First-principles data

CdHg2Te3 [P3m1], Ga_Hg (site 3 of 4), 1 in 12
functional: r²SCAN
a-axis lattice constant: 4.670 Å
c-axis lattice parameter: 22.48 Å
average bond length at the dopant site (4 nearest neighbors): 2.695 Å
atomic volume change ΔΩ/Ω0: -0.213 %

SrH2PbO2Br2 [Cm], N_O (2-fold site), 1 in 16
functional: MS0
remark: doubtful
theoretical largest energy gap near the Fermi level: 1.900 eV